Task: estimate the RPBE on r2SCAN geometries result for Sb on Cu's site in amorphous Cu50Zr50 (mean over sites) (remark: not checked against measurements; a learned potential made the glass; only 1 site gave a value; sites were chosen for an easy hop of the host's atom).
Answer: migration energy for exchange with a neighbouring Cu vacancy 1.79 eV